First-principles data

* C14H8Ag2N8 [P-1]: r²SCAN+rVV10 shifted to the HSE06 gap refractive index at 589 nm (at 30° from b) 1.66, refractive index at 589 nm (at 31° from a) 1.87, refractive index at 589 nm (at 20° from c) 2.35
* SrBiF7 [P21/m]: r²SCAN shifted to the HSE06 gap refractive index at 589 nm (along b) 1.61, refractive index at 589 nm (at 19° from a) 1.63, refractive index at 589 nm (at 23° from c) 1.64
* RaGa(BO3)F2 [P63/m]: r²SCAN shifted to the HSE06 gap refractive index at 589 nm (across c) 1.69, refractive index at 589 nm (along c) 1.64
* Rb3TeO3F3 [R3]: r²SCAN shifted to the HSE06 gap refractive index at 589 nm (across c) 1.59, refractive index at 589 nm (along c) 1.57
* Tl2YBiS4 [P2/m]: r²SCAN shifted to the HSE06 gap+SOC refractive index at 589 nm (along b) 3.70, refractive index at 589 nm (nearly perpendicular to the bc plane) 3.79, refractive index at 589 nm (at 8° from c) 3.91
* C28H30O2S2 [P-1]: r²SCAN+rVV10 shifted to the HSE06 gap refractive index at 589 nm (at 31° from b) 1.61, refractive index at 589 nm (at 36° from c) 2.04, refractive index at 589 nm (at 54° from a) 2.39
* PdSO3 [C2/m]: r²SCAN+rVV10 shifted to the HSE06 gap refractive index at 589 nm (at 53° from a) 2.05, refractive index at 589 nm (at 27° from c) 2.30, refractive index at 589 nm (along b) 2.43
* KCuMnS2 [Cmme]: r²SCAN shifted to the HSE06 gap refractive index at 589 nm (along a) 2.49, refractive index at 589 nm (along b) 2.24, refractive index at 589 nm (along c) 2.38